Br substituting for Te in Sb2Se2Te [R-3m] (1 in 7) was studied in rVV10, where its substitution energy equals -0.78 eV.
Sb substituting for In (6-fold site) in In3Se4 [R-3m] (1 in 12) was studied in DFT-HSE06 (remark: doubtful: it includes the strain energy of another functional's geometry), where its substitution energy equals 1.32 eV.
Within r2SCAN+SOC, an Al_Sn center (4-fold site) in Ir₂MgSn₂ [P2/c] (1 of 12 replaced) is found to have a substitution energy of -0.72 eV.
Within SevenNet-l3i5 (machine-learned potential), a Ni_Co center in L12 Co₃Ti (1 of 24 replaced) is found to have a substitution energy of -0.21 eV.
A Zr_Hf center (site 1 of 2) in Hf₂N₆Nb₃Ta [P3m1] (1 of 8 replaced) was studied in r2SCAN+rVV10, where its substitution energy equals -0.02 eV.
Within DFT-r2SCAN, N substituting for O (site 2 of 3) in Sr2TiPbO6 [P21/c] (1 in 24) is found to have a substitution energy of 5.06 eV.
Within DFT-HSE06, a Ge_In center in Ba₅InPt₂ [Fmmm] (1 of 4 replaced) is found to have a substitution energy of -0.20 eV.
Within DFT-HSE06, Hg substituting for Cd (next to 4 Te) in Mg2Cd2SeTe3 [R3m] (1 in 8) (remark: doubtful: it includes the strain energy of another functional's geometry) is found to have a substitution energy of 0.65 eV.